Simulation summary

Cl_O defect in amorphous InGaZnO4, on O site, pre-defect bond distances to Ga/Zn/In = 1.86/1.97/2.21 Å by DD-PBE0 (remark: a learned potential made the glass; not checked against measurements; one site in one model; one of its charges may have a lower form; includes a lasting rearrangement of the glass) => (+1/-1) level's depth below the conduction band minimum -0.47 eV